At the r2SCAN meta-GGA level, a gallium-on-tin substitution paired with a fluorine-on-oxygen substitution (Ga_Sn–F_O) in rutile tin dioxide (q = 0) (remark: such values missed their lab check, which had only other elements) shows an initial-state Sn 3d binding-energy shift from the perfect crystal (one atom 2.6 Å from the defect's centre) of 0.32 eV, an initial-state Sn 3d binding-energy shift from the perfect crystal (one atom 3.0 Å from the defect's centre) of 0.30 eV and an initial-state Sn 3d binding-energy shift from the perfect crystal (one atom 4.0 Å from the defect's centre) of -0.15 eV.